1. KSi₂As₃ [C2/m]: r2SCAN meta-GGA cell volume per atom 27.0 Å^3/atom
2. KMn₄Sb₃ (potassium manganese antimonide) [P4/mmm]: r2SCAN+rVV10 cell volume per atom 26.0 Å^3/atom
3. MgTiCo₂ intermetallic [Fm3̄m]: DFT (PBE) cell volume per atom 13.1 Å^3/atom
4. WON [P2₁/m]: r2SCAN meta-GGA cell volume per atom 10.3 Å^3/atom
5. Mg₄CdPbBi₂ intermetallic [R3m]: r2SCAN meta-GGA cell volume per atom 27.7 Å^3/atom
6. TlCr₂F₅ (thallium chromium fluoride) [Immm]: r2SCAN+U cell volume per atom 17.4 Å^3/atom
7. RbY2SbS5 [Cmc21]: r2SCAN+rVV10 cell volume per atom 25.9 Å^3/atom
8. Mg₈Mn₂Ge₅ (magnesium manganese germanide) [I4/m]: r2SCAN+rVV10 cell volume per atom 20.6 Å^3/atom
9. Ni₃Os₂Si₂O₁₂ [C2/m]: DFT (PBE) cell volume per atom 9.6 Å^3/atom
10. Pb₃WO₆ (lead tungsten oxide) [R3m], no spin: r2SCAN meta-GGA cell volume per atom 17.5 Å^3/atom
11. VOCl₂ [Imm2]: r2SCAN+U cell volume per atom 19.8 Å^3/atom
12. LaPtGa [Pnma]: r2SCAN meta-GGA cell volume per atom 21.6 Å^3/atom
13. ZrMn2 [Fd-3m]: r2SCAN meta-GGA cell volume per atom 16.5 Å^3/atom
14. CsC₂N₃ [P6̄2m]: r2SCAN+rVV10 cell volume per atom 15.8 Å^3/atom
15. RbCuSe (rubidium copper selenide) [Pmma]: r2SCAN+rVV10 cell volume per atom 28.7 Å^3/atom
16. LuNiSi (lutetium nickel silicide) [Pnma]: r2SCAN meta-GGA cell volume per atom 15.9 Å^3/atom
17. NdTcB₂O₈ [P1̄]: r2SCAN+rVV10 cell volume per atom 13.8 Å^3/atom
18. CaZnTl intermetallic [P6̄m2]: r2SCAN meta-GGA cell volume per atom 24.1 Å^3/atom
19. BiHgOS [C2/m]: r2SCAN+rVV10 cell volume per atom 20.7 Å^3/atom
20. Eu₃Bi₂Te₂S₄ [R3̄m]: r2SCAN+rVV10 cell volume per atom 28.3 Å^3/atom
21. Rb2LiCuCl6 [Fm-3m]: r2SCAN meta-GGA cell volume per atom 24.0 Å^3/atom
22. ordered KTa₀.₇₅Nb₀.₂₅O₃ [Im3̄m]: r2SCAN meta-GGA cell volume per atom 12.7 Å^3/atom
23. AgAuS (silver gold sulfide) [C2/m]: r2SCAN+rVV10 cell volume per atom 22.3 Å^3/atom
24. Cs₅Y₃Cr₂S₁₀ (cesium yttrium chromium sulfide) [P3̄m1]: r2SCAN+rVV10 cell volume per atom 26.2 Å^3/atom